HCHO* → HCO* + H* on Ir(100)
functional: RPBE//rev-vdW-DF2
activation energy (E_a) relative to the adsorbed reactant state: 0.00 eV
energy of the activated complex relative to the reactant in the gas phase: -0.61 eV

monoclinic hafnium dioxide (P2₁/c), (Hᵢ–Nb_Hf) defect complex, total spin moment of 1 μB in the +1 charge state and 0 μB in the 0 charge state, with a metastable structure in the +1 charge state
functional: DFT (r2SCAN)
remark: a lower electronic state was found; such energies were too low in their lab check
vertical excitation energy from the defect level to the CBM, initial charge state 0: 4.41 eV

wurtzite Al₀.₈₆Sc₀.₁₄N(0001) capacitor with N-terminated MoN(0001) electrodes under short-circuit boundary conditions, MoN of NiAs structure type constrained to the film's in-plane cell, ordered alloy 8 cationic layers thick with minority cations along zigzag chains, one domain, sharp interfaces
functional: r²SCAN+rVV10
remark: not checked against measurements
minimum principal strain of the electrode matched to the film (tensile positive): -2.2 %
upper principal value of the electrode's lattice-mismatch strain when fitted to the film (positive if stretched): -1.9 %

rhombohedral bismuth(III) telluride (R-3m), Ca_Bi defect
functional: r²SCAN+rVV10 with HSE06 band edges + a hydrogenic model with r²SCAN's band mass
remark: spin-orbit coupling matters here, and is left out; this method missed its lab check
trap level E_t − E_v (0/1−): 0.00 eV
trap depth E_c − E_t (0/1−): 0.84 eV

reaction Rh(acac)(cod)(g) + 67/4 O2(g) → Rh(s) + 13 CO2(g) + 19/2 H2O(g), acac: acetylacetonate, cod: 1,5-cyclooctadiene
functional: RPBE//rev-vdW-DF2
remark: this method missed its lab check, putting depositions too far uphill
ΔE_el for the reaction: -68.51 eV
Gibbs free energy change at 200 °C for gaseous reactants and products each at 1 bar: -71.33 eV
Gibbs free energy change at 300 °C for gaseous reactants and products each at 1 bar: -71.98 eV
Gibbs free energy change at 400 °C for gaseous reactants and products each at 1 bar: -72.64 eV

single V atom on unsupported 1H-phase WSe₂ monolayer with one substitutional O at an upper-face Se site, adsorbed from above
functional: r²SCAN+rVV10
remark: this method missed its lab check
height above the mid-plane of the sheet: 2.79 Å

iridium dioxide (IrO₂) (P4₂/mnm), S bound to the Ir vacancy, S coordination: 3 O, incl. E_f(V_Ir) vs. elemental Ir, S source: S₂ gas
functional: r²SCAN+rVV10 on rescaled r²SCAN geometries
remark: not checked against measurements
solution energy E_sol excluding zero-point energy: 2.18 eV
solution energy with zero-point vibrational energy (ZPVE) evaluated at the r2SCAN level: 2.24 eV

S_Ni substitutional defect at the coincidence interface of NiSi₂(111) terminated by Si and TiN(111) terminated by N, 0.88 nm² of interface per solute atom, surface cell ratio 7:12, relative rotation 10.9°, residual TiN strain -2.8% / -2.8%
functional: DFT (r2SCAN)
remark: this method missed its lab check; an idealized interface, with no sites tried inside the TiN; the fracture surfaces are metastable; the conductor would break within itself first
ΔW_sep per solute atom (Rice-Wang), solute on the NiSi₂ fracture surface, negative for embrittlement: -2.73 eV
W_sep(segregated) − W_sep(clean) per unit area, solute on the NiSi₂ fracture surface: -0.50 J/m2

amorphous Si2N2O with 1.7 NH2, 3.4 OH and 3.4 NH per nm², etch step (*NH)(*O)Si(OH)2 + H2O(g) → (*NH)Si(OH)3 + *OH (H2O breaking the Si-O back bond, with a neighbouring group of the surface as the proton's relay; once the site has reacted with 1 H2O), at the Si that starts bonded to O at 1.62, O at 1.63, O at 1.66 and N at 1.71 Å, whose 1.66 Å bond breaks, 1.18 nm² cell
functional: r²SCAN+rVV10
remark: not checked against measurements; one patch of a glass that a learned potential made; one site of one small amorphous model; the surface is metastable, as it has a lower form
adsorption energy of the pre-reaction complex (negative if exothermic): -0.75 eV
reaction energy from separated reactants to product at the most favorable site found: -0.21 eV

SnO₂ in the amorphous state, one He atom, static, min.-energy site, 1 cell, d(center–nearest atom) = 2.41 Å in pristine glass, min. contact d(He···O) = 2.47 Å
functional: r²SCAN+rVV10
remark: a learned potential made the glass
net Bader charge of the helium atom: -0.02 e
largest atomic displacement u_max (glass atoms only): 0.06 Å
deformation energy of the glass: 0.01 eV

ferroelectric LiTaO3 (R3c), interstitial Cu
functional: DFT (r2SCAN)
remark: the guest may have taken a host atom's site; this charge state isn't settled
Bader charge of the Cu atom in charge state +5: 1.55 e

C₂H₄ adsorbed on Cl-terminated Ge(100)-(2×1) with one Cl per dimer atom, coverage 0.78 per nm², reacted: 2 of its C on 1 Ge, inserted into a surface bond, and in the surface 1 Ge-Ge bond opened
functional: ωB97M-V//r²SCAN+rVV10
remark: not checked against measurements; other products may be lower
reactive adsorption energy relative to the gas-phase molecule (negative = exothermic): -0.95 eV